ωB97M-V//ωB97X-D3(BJ) gives the gas-phase abstraction Sc(Me-amd)3 + CH3 → Sc(CH3NC(CH3)NCH2)(Me-amd)2 + CH4 (Me-amd: N,N'-dimethylacetamidinate) (remark: this method missed its lab check on transition metals' reaction enthalpies) a heat of reaction ΔH at 298 K of -81.9 kJ mol⁻¹, a ΔG of reaction at 100 °C and 1 bar of -80.7 kJ mol⁻¹, a ΔG of reaction at 200 °C and 1 bar of -80.7 kJ mol⁻¹, a ΔG of reaction at 300 °C and 1 bar of -80.8 kJ mol⁻¹ and a ΔG of reaction at 400 °C and 1 bar of -80.9 kJ mol⁻¹.
r2SCAN-D4//ωB97X-D3(BJ) gives the gas-phase protolysis SiH(N(CH3)2)3 + N2H4 → SiH(N(CH3)2)2(NHNH2) + HN(CH3)2 a heat of reaction ΔH at 298 K of 0.8 kJ mol⁻¹.
PBE0-D3(BJ)//ωB97X-D3(BJ) predicts that the gas-phase protolysis Pt(acac)2 + (CH3)3CNH2 → Pt((CH3)3CNH)(acac) + Hacac (Hacac: acetylacetone (enol), acac: acetylacetonate) (remark: the same calculation in ωB97M-V missed its lab check on transition metals' reaction enthalpies) has a heat of reaction ΔH at 298 K of 138.2 kJ mol⁻¹.
PW6B95-D3(BJ)//ωB97X-D3(BJ) predicts that the gas-phase reaction SiH₂I₂ + CH₃CH₂OH → SiHI₂OCH₂CH₃ + H₂ has a heat of reaction ΔH at 298 K of -102.8 kJ mol⁻¹.
PW6B95-D3(BJ)//ωB97X-D3(BJ) predicts that the gas-phase ligand-exchange reaction Ti(CH₃)Cl₃ + SiH₃N(CH₃)₂ → Ti(N(CH₃)₂)(CH₃)Cl₂ + SiH₃Cl (remark: not checked against measurements) has a heat of reaction ΔH at 298 K of 7.2 kJ mol⁻¹.
PW6B95-D3(BJ)//ωB97X-D3(BJ) gives the gas-phase reaction SiH₂F₂ + H₂ → SiH₃F + HF a heat of reaction ΔH at 298 K of 140.0 kJ mol⁻¹.
r2SCAN-D4//ωB97X-D3(BJ) predicts that the gas-phase ligand-exchange reaction Zr(N(CH₃)₂)4 + BH₃ → ZrH(N(CH₃)₂)3 + BH₂N(CH₃)₂ (remark: not checked against measurements) has a heat of reaction ΔH at 298 K of -74.9 kJ mol⁻¹.
PBE0-D3(BJ)//ωB97X-D3(BJ) predicts that the gas-phase ligand exchange Cp2WH2 + BCl₃ → Cp2W(H)Cl + BHCl₂ (remark: not checked against measurements) has a heat of reaction ΔH at 298 K of 10.9 kJ mol⁻¹.
ωB97M-V//ωB97X-D3(BJ) gives the gas-phase ligand exchange NbCp(CO)4 + AlCl3 → NbCl(CO)4 + AlCpCl2 (remark: not checked against measurements) a heat of reaction ΔH at 298 K of 158.7 kJ mol⁻¹, a ΔG of reaction at 100 °C and 1 bar of 151.6 kJ mol⁻¹, a ΔG of reaction at 200 °C and 1 bar of 149.7 kJ mol⁻¹, a ΔG of reaction at 300 °C and 1 bar of 147.8 kJ mol⁻¹ and a ΔG of reaction at 400 °C and 1 bar of 145.8 kJ mol⁻¹.
r2SCAN-D4//ωB97X-D3(BJ) predicts that gas-phase protolytic ligand exchange between RhCl₃ and HN(CH₃)₂ forming Rh(N(CH₃)₂)Cl₂ and HCl (remark: the same calculation in ωB97M-V missed its lab check on transition metals' reaction enthalpies; a ground state's spin is unsure) has a heat of reaction ΔH at 298 K of -63.5 kJ mol⁻¹.
PBE0-D3(BJ)//ωB97X-D3(BJ) predicts that the gas-phase reaction Si(OCH₃)(OH)₃ + H₂O → Si(OH)₄ + CH₃OH has a heat of reaction ΔH at 298 K of 2.1 kJ mol⁻¹.
CCSD(T)//ωB97X-D3(BJ) gives the gas-phase formation of Hf(SiCl₃)Cl₃ and SiCl₄ from HfCl₄ and Si₂Cl₆ by silylation (remark: not checked against measurements; an atom bridges the metal and another atom in the product) a heat of reaction ΔH at 298 K of 104.4 kJ mol⁻¹.
PBE0-D3(BJ)//ωB97X-D3(BJ) predicts that the gas-phase reaction RuCl₂(CO)₃ + HI → RuClI(CO)₃ + HCl (remark: the same calculation in ωB97M-V missed its lab check on transition metals' reaction enthalpies) has a heat of reaction ΔH at 298 K of -37.1 kJ mol⁻¹.
ωB97M-V//ωB97X-D3(BJ) predicts that the gas-phase oxidative addition RhCp(CO) + GeH4 → RhH(GeH3)Cp(CO) (remark: this method missed its lab check on transition metals' reaction enthalpies) has a heat of reaction ΔH at 298 K of -201.0 kJ mol⁻¹, a ΔG of reaction at 100 °C and 1 bar of -144.5 kJ mol⁻¹, a ΔG of reaction at 200 °C and 1 bar of -129.0 kJ mol⁻¹, a ΔG of reaction at 300 °C and 1 bar of -113.5 kJ mol⁻¹ and a ΔG of reaction at 400 °C and 1 bar of -98.2 kJ mol⁻¹.
PW6B95-D3(BJ)//ωB97X-D3(BJ) gives the exchange reaction MoH₂Cl₃(g) + AlH₃(g) → MoH₃Cl₂(g) + AlH₂Cl(g) (remark: not checked against measurements) a heat of reaction ΔH at 298 K of -58.8 kJ mol⁻¹.
PBE0-D3(BJ)//ωB97X-D3(BJ) gives the gas-phase reaction SiI₃CH₃ + HI → SiI₄ + CH₄ a heat of reaction ΔH at 298 K of -60.5 kJ mol⁻¹.
PBE0-D3(BJ)//ωB97X-D3(BJ) gives the gas-phase reaction Ru(cyclo[CHCHCHCHN])(EtCp) + Si(OH)3(Si(OH)3) → Ru(cyclo[CHCHCHCHN])(Si(OH)3) + Si(OH)3(cyclo[C(CH2CH3)CHCHCHCH]) (second reactant: a molecular model of an oxygen vacancy, which is an Si-Si bond; surface modeled: silica) (remark: not checked against measurements; the new group bends back onto the metal, which a surface may not allow) a heat of reaction ΔH at 298 K of 290.3 kJ mol⁻¹.
ωB97M-V//ωB97X-D3(BJ) gives Ir(hfac)(CO) + Si₂H₆ → Ir(SiH₃)₂(hfac)(CO) (gas phase, oxidative addition) (hfac: hexafluoroacetylacetonate) (remark: this method missed its lab check on transition metals' reaction enthalpies) a heat of reaction ΔH at 298 K of -292.5 kJ mol⁻¹, a ΔG of reaction at 100 °C and 1 bar of -231.4 kJ mol⁻¹, a ΔG of reaction at 200 °C and 1 bar of -214.2 kJ mol⁻¹, a ΔG of reaction at 300 °C and 1 bar of -197.1 kJ mol⁻¹ and a ΔG of reaction at 400 °C and 1 bar of -180.0 kJ mol⁻¹.
r2SCAN-D4//ωB97X-D3(BJ) gives the gas-phase reaction SiHCl₂OH + H₂O → SiCl₂(OH)₂ + H₂ a heat of reaction ΔH at 298 K of -106.6 kJ mol⁻¹.
ωB97M-V//ωB97X-D3(BJ) gives the exchange reaction HfF₄(g) + BBr₃(g) → HfBrF₃(g) + BBr₂F(g) (remark: not checked against measurements) a heat of reaction ΔH at 298 K of -48.1 kJ mol⁻¹, a ΔG of reaction at 100 °C and 1 bar of -55.3 kJ mol⁻¹, a ΔG of reaction at 200 °C and 1 bar of -57.0 kJ mol⁻¹, a ΔG of reaction at 300 °C and 1 bar of -58.7 kJ mol⁻¹ and a ΔG of reaction at 400 °C and 1 bar of -60.3 kJ mol⁻¹.
ωB97M-V//ωB97X-D3(BJ) predicts that the gas-phase abstraction SiH(N(CH3)2)3 + CH3 → SiH(N(CH2)(CH3))(N(CH3)2)2 + CH4 has a heat of reaction ΔH at 298 K of -60.2 kJ mol⁻¹, a ΔG of reaction at 100 °C and 1 bar of -61.7 kJ mol⁻¹, a ΔG of reaction at 200 °C and 1 bar of -62.1 kJ mol⁻¹, a ΔG of reaction at 300 °C and 1 bar of -62.4 kJ mol⁻¹ and a ΔG of reaction at 400 °C and 1 bar of -62.8 kJ mol⁻¹.
PW6B95-D3(BJ)//ωB97X-D3(BJ) predicts that gas-phase protolytic ligand exchange between TiBr₄ and CH₃C(O)OH forming Ti(CH₃C(O)O)Br₃ and HBr (remark: the same calculation in ωB97M-V missed its lab check on transition metals' reaction enthalpies) has a heat of reaction ΔH at 298 K of 10.7 kJ mol⁻¹.
ωB97M-V//ωB97X-D3(BJ) gives the gas-phase ligand exchange Sc(Me-amd)3 + AlH3 → ScH(Me-amd)2 + AlH2(Me-amd) (Me-amd: N,N'-dimethylacetamidinate) (remark: not checked against measurements) a heat of reaction ΔH at 298 K of -7.1 kJ mol⁻¹, a ΔG of reaction at 100 °C and 1 bar of -20.7 kJ mol⁻¹, a ΔG of reaction at 200 °C and 1 bar of -25.2 kJ mol⁻¹, a ΔG of reaction at 300 °C and 1 bar of -29.8 kJ mol⁻¹ and a ΔG of reaction at 400 °C and 1 bar of -34.6 kJ mol⁻¹.
r2SCAN-D4//ωB97X-D3(BJ) gives the gas-phase abstraction Ti(N(CH3)2)2Cl2 + H → Ti(N(CH3)2)2Cl + HCl (remark: the same calculation in ωB97M-V missed its lab check on transition metals' reaction enthalpies) a heat of reaction ΔH at 298 K of 31.2 kJ mol⁻¹.